DFT results

1. MnGa12 (space group Im-3): HSE12s average DOS within approximately ±0.4 eV of the Fermi level 0.328 states/eV per atom, spin polarisation of the electronic states near the Fermi level -3.93 %, maximum local spin moment 4.015 μ_B
2. HfZrMoRh (space group P4mm), Ag substituting for Rh, 1 in 8: r²SCAN average DOS within approximately ±0.4 eV of the Fermi level 0.741 states/eV per atom
3. Mg2Ag3In (space group Cmmm), Ga at the In position (Ga(In)), x_Ga = 16.7%: PBEsol average DOS within approximately ±0.4 eV of the Fermi level 0.244 states/eV per atom
4. VCo7 (space group P-6m2): r2SCAN+rVV10 (remark: doubtful) average DOS within approximately ±0.4 eV of the Fermi level 0.815 states/eV per atom, spin polarisation of the electronic states near the Fermi level -61.50 %, maximum local spin moment 1.891 μ_B
5. Rh2CuAgAl8 (space group P-1), neutral Cu-on-Al antisite (Cu(Al)) (site 2 of 4), supercell of 24 atoms: HSE06 average DOS within approximately ±0.4 eV of the Fermi level 0.185 states/eV per atom
6. SrYPt2Ga2 (space group C2/m), neutral Pt vacancy (V(Pt)), supercell of 24 atoms: HSE12s average DOS within approximately ±0.4 eV of the Fermi level 0.531 states/eV per atom
7. Ba2Mg3Zn (space group R-3m), neutral interstitial H (H(i)), supercell of 24 atoms: HSE06 average DOS within approximately ±0.4 eV of the Fermi level 0.734 states/eV per atom
8. Ti2B3 (space group Cmcm), neutral B interstitial, 50-atom cell: HSE06 average DOS within approximately ±0.4 eV of the Fermi level 0.212 states/eV per atom
9. Ba3Pd2Ag7 (space group R-3m): r²SCAN average DOS within approximately ±0.4 eV of the Fermi level 0.442 states/eV per atom
10. Nb2GaC MAX phase (space group P63/mmc), Bi substituting for Nb, 1 in 16: HISS average DOS within approximately ±0.4 eV of the Fermi level 0.311 states/eV per atom
11. Pd2PtAl (space group P4/mmm): HSE06 average DOS within approximately ±0.4 eV of the Fermi level 0.559 states/eV per atom
12. HfTa2C2 (space group Immm): rev-vdW-DF2 average DOS within approximately ±0.4 eV of the Fermi level 0.317 states/eV per atom
13. Au5AgSb (space group P4/mmm): LDA average DOS within approximately ±0.4 eV of the Fermi level 0.392 states/eV per atom
14. HfZr4NbN6 (space group P3m1), neutral Zr vacancy (V(Zr)) (site 3 of 4), supercell of 36 atoms: optB86b-vdW average DOS within approximately ±0.4 eV of the Fermi level 0.297 states/eV per atom
15. Ag8In2Sn (space group P-1), neutral In vacancy (V(In)), supercell of 33 atoms: HSEsol average DOS within approximately ±0.4 eV of the Fermi level 0.248 states/eV per atom
16. anti-NiAs-type niobium nitride, Se at the N position (Se(N)), on 1 of 18 sublattice sites: HSE12s average DOS within approximately ±0.4 eV of the Fermi level 0.144 states/eV per atom